First-principles data

r2SCAN run on Mo3S3Br [R-3] finished: bulk resistivity times mean free path along the axis where the product is largest = 42.6 ×10⁻¹⁶ Ω m²
r2SCAN run on Y4MgAg5 [P4/mmm] finished: bulk resistivity times mean free path along the axis where the product is largest = 17.9 ×10⁻¹⁶ Ω m²
r2SCAN run on Ti3VZn2 [Cmmm] finished: bulk resistivity times mean free path along the axis where the product is largest = 71.2 ×10⁻¹⁶ Ω m²
r2SCAN run on La3Ru4P4 [Immm] finished: bulk resistivity times mean free path along the axis where the product is largest = 38.5 ×10⁻¹⁶ Ω m²
r2SCAN run on Sr2Ca4As3F2 [I4/mmm] finished: bulk resistivity times mean free path along the axis where the product is largest = 919 ×10⁻¹⁶ Ω m²
r2SCAN run on SrCuSn3 [I4mm] finished: bulk resistivity times mean free path along the axis where the product is largest = 70.1 ×10⁻¹⁶ Ω m²
r2SCAN+rVV10 run on CaLa2N [R-3m] finished: bulk resistivity times mean free path along the axis where the product is largest = 72.2 ×10⁻¹⁶ Ω m²
r2SCAN+rVV10 run on CoRhSe4 [P2/m] finished: bulk resistivity times mean free path along the axis where the product is largest = 20.3 ×10⁻¹⁶ Ω m²
r2SCAN run on Zr2VFe5B2 [P4/mbm] finished: bulk resistivity times mean free path along the axis where the product is largest = 32.4 ×10⁻¹⁶ Ω m²
r2SCAN run on Nb2CoRu5B2 [P4/mbm] finished: bulk resistivity times mean free path along the axis where the product is largest = 27.7 ×10⁻¹⁶ Ω m², degree of transport spin polarisation = 16 %
r2SCAN run on YCu2AlGe [I4mm] finished: bulk resistivity times mean free path along the axis where the product is largest = 15.0 ×10⁻¹⁶ Ω m²
r2SCAN run on TiNi2Pd [P4/mmm] finished: bulk resistivity times mean free path along the axis where the product is largest = 36.8 ×10⁻¹⁶ Ω m²
r2SCAN run on Ni4RhAl5 [P4/mmm] finished: bulk resistivity times mean free path along the axis where the product is largest = 10.7 ×10⁻¹⁶ Ω m²
r2SCAN run on La3Ru [Cmcm] finished: bulk resistivity times mean free path along the axis where the product is largest = 24.1 ×10⁻¹⁶ Ω m²
r2SCAN run on Ba3Th2UN6 [C2/m] finished: bulk resistivity times mean free path along the axis where the product is largest = 49.7 ×10⁻¹⁶ Ω m²
r2SCAN run on Rh2IrZn5 [I4/mmm] finished: bulk resistivity times mean free path along the axis where the product is largest = 17.3 ×10⁻¹⁶ Ω m²
r2SCAN run on ordered MgIn0.5Al0.5 [Pmmm] finished: bulk resistivity times mean free path along the axis where the product is largest = 8.84 ×10⁻¹⁶ Ω m²
r2SCAN run on Ca2ZrIr4Ga3 [P-4m2] finished: bulk resistivity times mean free path along the axis where the product is largest = 30.8 ×10⁻¹⁶ Ω m²
r2SCAN run on Ca2Ag6In [P-3m1] finished: bulk resistivity times mean free path along the axis where the product is largest = 18.5 ×10⁻¹⁶ Ω m²
r2SCAN run on YZrRuIr [P4mm] finished: bulk resistivity times mean free path along the axis where the product is largest = 26.1 ×10⁻¹⁶ Ω m²
r2SCAN run on Ta3B2 [P4/mbm] finished: bulk resistivity times mean free path along the axis where the product is largest = 18.0 ×10⁻¹⁶ Ω m²
r2SCAN run on ordered SrSn0.5Ge1.5 [Pnma] finished: bulk resistivity times mean free path along the axis where the product is largest = 198 ×10⁻¹⁶ Ω m²
r2SCAN run on Sr2FeCuSn4 [Amm2] finished: bulk resistivity times mean free path along the axis where the product is largest = 80.5 ×10⁻¹⁶ Ω m²
r2SCAN+rVV10 run on Tl2SnTeSe [P21/m] finished: bulk resistivity times mean free path along the axis where the product is largest = 461 ×10⁻¹⁶ Ω m²
r2SCAN run on CsMn2P2 [I4/mmm] finished: bulk resistivity times mean free path along the axis where the product is largest = 211 ×10⁻¹⁶ Ω m²
r2SCAN run on MnCoSn4 [I4/m] finished: bulk resistivity times mean free path along the axis where the product is largest = 43.0 ×10⁻¹⁶ Ω m², degree of transport spin polarisation = 87 %
r2SCAN run on Mg2RuPt9 [P4/mmm] finished: bulk resistivity times mean free path along the axis where the product is largest = 34.2 ×10⁻¹⁶ Ω m²
r2SCAN run on MoZnGa2 [I4/mmm] finished: bulk resistivity times mean free path along the axis where the product is largest = 61.8 ×10⁻¹⁶ Ω m²
r2SCAN run on Ba3Au4Zn7 [C2/m] finished: bulk resistivity times mean free path along the axis where the product is largest = 38.4 ×10⁻¹⁶ Ω m²
r2SCAN run on Mg6RhPd [I4/mmm] finished: bulk resistivity times mean free path along the axis where the product is largest = 15.9 ×10⁻¹⁶ Ω m²
r2SCAN run on ordered Ba0.5Sr0.5Pt [P-6m2] finished: bulk resistivity times mean free path along the axis where the product is largest = 108 ×10⁻¹⁶ Ω m²
r2SCAN+rVV10 run on PaPo2 [Immm] finished: bulk resistivity times mean free path along the axis where the product is largest = 917 ×10⁻¹⁶ Ω m²